Calculated properties

formula; space group; system; method; result
Hg2Zn2S3Se; Cm; neutral S interstitial, 32-atom cell, from the pure elements; r2SCAN meta-GGA; defect formation energy 1.63 eV
ZrNi4Ga; F-43m; neutral Ga-on-Zr antisite, 24-atom cell, from the pure elements; r2SCAN meta-GGA; defect formation energy 1.82 eV
ScOI; C2/m; 2D sheet, 1 layer; HSE06+D3; computed minimum direct band gap 3.328 eV
SnInAg; P2/m; -; DFT-LDA; computed bandgap 0.00 eV